Calculated properties

CH3CH(CH3)OH on the (111) surface of iridium precovered with 7.8 CO species per nm², 1.03 nm² cell by rev-vdW-DF2 (remark: the layer rearranges into a higher form than its reference, and a lower one may exist) => adsorbate net charge from Bader charge analysis 0.14 e, work function change upon adsorption, ΔΦ -0.73 eV, highest adsorbate normal-mode frequency (harmonic approximation) 3503 1/cm